Compound; Space group; Theory; Result
orthorhombic Sr2AuGe2Si; No. 69; r²SCAN; "single-crystal elastic constant C11 160 GPa; single-crystal elastic constant C12 21.3 GPa; single-crystal elastic constant C13 47.0 GPa; single-crystal elastic constant C22 95.5 GPa; single-crystal elastic constant C23 18.3 GPa; single-crystal elastic constant C33 163 GPa"
hexagonal Y6FeGe2 (yttrium iron germanide); No. 189; r²SCAN; "single-crystal elastic constant C11 111 GPa; single-crystal elastic constant C12 32.1 GPa; single-crystal elastic constant C13 47.6 GPa; single-crystal elastic constant C33 86.8 GPa; single-crystal elastic constant C44 50.5 GPa"
orthorhombic AgAu2Zn3 intermetallic; No. 65; r²SCAN; "single-crystal elastic constant C11 181 GPa; single-crystal elastic constant C12 73.4 GPa; single-crystal elastic constant C13 121 GPa; single-crystal elastic constant C22 170 GPa; single-crystal elastic constant C23 120 GPa; single-crystal elastic constant C33 128 GPa"
orthorhombic ScMgB4 (scandium magnesium boride); No. 71; r²SCAN; "single-crystal elastic constant C44 127 GPa; single-crystal elastic constant C55 123 GPa; single-crystal elastic constant C66 225 GPa"